Computed values

PBE0-D3(BJ) run on gas-phase reaction HfF3Cl → HfF3 + Cl finished: interatomic distance from hafnium to the chlorine atom of the leaving ligand in the reactant = 2.324 Å, Wiberg-Mayer bond order to the leaving group (total) = 1.01, relaxed force constant of the dissociating bond = 254 N/m, net Bader charge on the leaving group in the reactant = -0.64 e, electronic dissociation energy to unrelaxed fragments = 530 kJ/mol